compound & space group & system & theory & remark & static relative permittivity & expt. \\
\hline
LuBS$_{3}$ & C2/m & fixed LaBS$_{3}$ cell & DFT-PBEsol & - & 20 & - \\
Li2CdSnSe2Te2 & C2 & on the lattice of Li2CdGeSe2Te2 & DFT-PBEsol & doubtful & 11 & - \\
Sr2Ga2Al2TeS7 & Cm & - & DFT-PBEsol & - & 10 & - \\
TiSn$_{2}$O$_{6}$ & P$\bar{3}$1m & fixed ZrSn$_{2}$O$_{6}$ cell & DFT-PBEsol & - & 383 & - \\
ordered Mg$_{0.5}$Zn$_{0.5}$S & Cm & - & DFT-PBEsol & - & 8 & - \\
K2SrSnTe4 & I-42m & +1.5% uniaxial strain along [100] & DFT (r2SCAN) & - & 10 & - \\
Ge3N4 & P31c & +3.6% biaxial strain in the (11-20) plane, other dimensions held & DFT (r2SCAN) & - & 10 & Ge3N4 (phase not stated): static permittivity = 6.5 (film) \\
K$_{2}$P$_{2}$SO$_{5}$ & Imm2 & - & DFT-PBEsol & - & 5 & - \\